Task: estimate the HSE06+D3 result for ordered Sb2Te0.75S2.25 (space group P-1, No. 2).
Answer: computed least direct gap 1.36 eV, computed band gap with spin-orbit coupling 1.25 eV, density 5.54 g/cm³ and energy above competing phases 34 meV/atom

Q: What does DFT-HSE06 give for ScAsO4 (space group P2/c, No. 13)?
A: The computed least direct gap is 5.19 eV, the density is 4.97 g/cm³ and the energy above competing phases is 95 meV/atom.

Task: estimate the DFT-HSE06 result for ordered Cd0.75Zn0.25Se (space group P-43m, No. 215).
Answer: computed least direct gap 1.70 eV

Q: What does DFT-HSE06 give for ScV3O9 (space group P21, No. 4)?
A: The computed least direct gap is 3.09 eV.